Computed values

Q: What does MACE-MPA-0 (machine-learned potential) give for GaZn2Cu5 in I4/mmm?
A: The volume is 13 Å³/atom.

Q: What does rev-vdW-DF2 give for Nb3TiS8 in P-3m1 (-2% biaxial strain in the (0001) plane)?
A: The volume is 18 Å³/atom.

Task: estimate the SevenNet-0 (machine-learned potential) result for CoFeCr10 in I4/mmm.
Answer: bulk modulus 237 GPa

Task: estimate the RPA@r2SCAN result for CoNiB2 in Pmc21 (remark: doubtful: it includes the strain energy of another functional's geometry).
Answer: formation energy -0.2 eV/atom

Task: estimate the vdW-DF2 result for Sr4Sb2S in I4/mmm.
Answer: lowest optical phonon at the zone centre (negative if imaginary) -26.83 cm⁻¹

Q: What does DFT-r2SCAN give for Ta2Si in I4/mcm (+1.6% uniaxial strain along [100], other dimensions held)?
A: The mean distance to the nearest neighbour is 2.604 Å, the shortest distance from Ta to its first shell of neighbours is 2.645 Å and the longest distance from Ta to its first shell of neighbours is 3.316 Å.

Task: estimate the DFT-r2SCAN result for Mg4Hg3S6Se in R3m.
Answer: hole mass (harmonic mean over directions) 0.376 m_e

Task: estimate the DFT-PBEsol result for Sn2Ni in Fmmm.
Answer: computed band gap 0.0 eV

Task: estimate the DD-r2SCANH result for CoAuNa2O4 in Pm (at 8 GPa).
Answer: computed band gap 3.6 eV

Q: What does DFT-PBEsol give for Ga3PAs2 in C2/m (C2/m order with 56% unlike pairs)?
A: The density of states within about 0.4 eV of the Fermi level is 0.467 states/eV per atom.

Task: estimate the DFT (LDA) result for Ga2Cd in I4/mmm (on the lattice of InGa2).
Answer: computed band gap 0.0 eV

Q: What does DFT-r2SCAN give for AgPtF6 in C2/m?
A: The density of states within about 0.4 eV of the Fermi level is 0.512 states/eV per atom and the energy relative to the R-3 structure is 20.89 meV/atom.

Task: estimate the DFT (LDA) result for Rh2FeS4 in P-1 (+2% uniaxial strain along [001]).
Answer: computed band gap 0.0 eV

Q: What does PET-OMat-S (machine-learned potential) give for CaIrAu in Imma?
A: The bulk modulus is 114 GPa.

Task: estimate the DFT (LDA) result for Mn2YC2 in I4/mmm (spins alternating (110) planes).
Answer: computed band gap 0.0 eV

Task: estimate the TPSSh result for GeSi5 in P2/c (+3% biaxial strain in the (001) plane, other dimensions held).
Answer: computed smallest direct gap 0.883 eV